Computed values

Task: estimate the DFT (r2SCAN) result for the (010) surface of VWMo2Si8 [Cmm2] (11.7 Å film).
Answer: DOS near EF (about ±0.2 eV) 0.480 states/eV per atom

Q: What does DFT (r2SCAN) give for C substituting for N in Sr2RhPtN [P4/mmm] (1 in 6)?
A: The substitution energy is 1.76 eV.

Q: What does DFT (PBEsol) give for SrLiCuO2 [P-4m2]?
A: The average volume per atom is 13.8 Å3/atom.

Task: estimate the DFT (r2SCAN) result for Sc3CoGa3Sn2 [P-62m].
Answer: DOS near EF (about ±0.2 eV) 0.410 states/eV per atom

Q: What does MACE-MPA-0 (machine-learned potential) give for Ga7AlSiAs7 [P1] (far pair) (remark: doubtful: the cells may differ in a second way, such as a distortion that only some of them made, so their differences needn't come from the stated change)?
A: The pair interaction energy (negative = attractive) is 0.167 eV.

Q: What does rVV10 give for a two-dimensional crystal of GeBiGaTe4 [C2/m] (thickness of 2 layers)?
A: The E_vac − E_VBM is 5.04 eV.

Task: estimate the DFT (r2SCAN) result for a sheet of Zr2TiPdTe8.
Answer: E_vac − E_VBM 4.83 eV

Task: estimate the AK13 result for Mg substituting for Sc in ScOF [Fddd] (1 in 8).
Answer: total magnetization of the cell 1 μB and largest on-site spin moment 0.182 μB